compound, space group, method, avg. Bader charge (K) [e], avg. Bader charge (Li) [e], avg. Bader charge (U) [e], avg. Bader charge (S) [e]
K₃LiU₂S₆, #12, r²SCAN+rVV10, 0.80, 0.92, 2.10, -1.26